First-principles data

Cd2Br3I (space group P-6m2) by TPSS → electron effective mass 0.17 m₀